According to TASK, the (0001) surface of ScIr2Ga4 (R-3m) (13.8 Å film) has a work function φ of 4.04 eV.

According to r²SCAN+D3(BJ), substitutional I on the S site (site 2 of 5) in ZrHf<sub>4</sub>S<sub>5</sub>Se<sub>5</sub> (P3m1) (1 of 15 replaced) (remark: doubtful: the moment doesn't fit the electron count, so bands are partly filled on this k-mesh) has a total spin magnetic moment of the cell of 0.564 μB and a maximum spin magnetic moment on a single atom of 0.071 μB.

According to r2SCAN, the Sn<sub>5</sub>Pt<sub>2</sub> (10-11) surface (R-3m) (film 7.8 angstroms in thickness) has a calculated bandgap of 0.00 eV.

According to vdW-DF2, substitutional Se on the Te site (site 1 of 2) in ordered PbS<sub>0.4</sub>Te<sub>0.6</sub> (C2/m) (1 of 9 replaced) has a calculated largest spacing between adjacent energy levels near the Fermi level of 0.648 eV and a calculated ε(lowest unoccupied) − ε(highest occupied) of 0.648 eV.

According to r²SCAN+D3(BJ), the Au<sub>4</sub>Y<sub>2</sub>Mg<sub>3</sub> (10-10) surface (P-3m1) (film 16.4 angstroms in thickness) has a calculated bandgap of 0.00 eV.

According to HISS, the GaAcF<sub>6</sub> (11-20) surface (R-3m) (film 7.1 angstroms in thickness) has a calculated bandgap of 9.62 eV.

At the rev-vdW-DF2 level, the (001) surface of Ta6WMo5 (Immm) (20.3 Å film) shows a work function φ of 4.96 eV.

According to HSE06, the GaMgAs (100) surface (C2) (film 7.4 angstroms in thickness) has a calculated bandgap of 0.56 eV.

According to r2SCAN, Rh substituting for Si in Nb3Si2 (P4/mbm) (1 in 12) has a substitution energy of 0.61 eV.

At the r2SCAN level, Mg<sub>4</sub>AsSe<sub>2</sub>I (I-4) shows a formation energy of -1.16 eV atom⁻¹.

At the r²SCAN+D3(BJ)+SOC level, substitutional Sn on the As site in Sr<sub>4</sub>As<sub>2</sub>Te (I4<sub>1</sub>/amd) (1 of 8 replaced) (remark: doubtful) shows a substitution energy of 2.67 eV.

At the r2SCAN level, a neutral Ag vacancy in Ag4Br3I (I-42m) (32-atom cell, from the pure elements) shows a defect formation energy of 0.80 eV.